Ge2STe(010) slab (space group No. 11), 8.0 Å slab
functional: SevenNet-l3i5 (machine-learned potential)
specific surface energy: 0.09 J m-2

θ-CuAl2(101) slab, 5.6 Å slab
functional: DFT-PBEsol
WF: 4.47 eV

BaMg2Ag4Zn (space group R-3m), neutral Ba interstitial, 32-atom cell
functional: DFT (r2SCAN)
largest displacement of a host atom: 1.440 Å

TaBa2RbO5(100) slab (space group No. 71), 6.1 Å slab
functional: HSE03
VBM depth below vacuum: 4.09 eV

CdK2O2(010) slab (space group No. 60), 9.2 Å slab
functional: hybrid DFT (HSE06)
electron affinity: 1.89 eV

MgZrTiO5 (space group Cmc21), Nb substituting for Ti, 1 in 6
functional: DFT (r2SCAN)
lattice parameter a: 3.831 Å
cell parameter along the b axis: 10.08 Å
lattice parameter c: 10.36 Å
⟨d⟩ from the doped site to its 6 NNs: 2.009 Å
relative change in volume per atom: 1.076 %

Mg2SSe(100) slab (space group No. 59), 5.6 Å slab
functional: DFT-PBEsol
VBM depth below vacuum: 4.66 eV

BiInSe2(11-20) slab (space group No. 160), 6.3 Å slab
functional: hybrid DFT (HSE06)
calculated E_g: 1.17 eV

SnPbSTe (space group No. 1)
functional: DFT-PBEsol
lattice parameter a: 4.297 Å
cell parameter along the b axis: 7.363 Å
lattice parameter c: 7.571 Å

cubic Laves phase Ir2Pu, neutral Ir_Pu center, supercell size: 24 atoms, chemical potential limit: Pu-rich
functional: BEEF-vdW
remark: doubtful: it includes the strain energy of another functional's geometry
E_form: 4.18 eV

AgBaO2 (space group No. 123)
functional: DFT-PBEsol
electronic DOS in a window of about ±0.4 eV centered on the Fermi energy: 0.226 states/eV per atom

InAu5 (space group No. 10)
functional: DFT (LDA)
electronic DOS in a window of about ±0.2 eV centered on the Fermi energy: 0.306 states/eV per atom